InAl2N3 (Imm2), +3.6% biaxial strain in the (001) plane | DFT (PBEsol) | mean atomic volume: 12.2 A^3/atom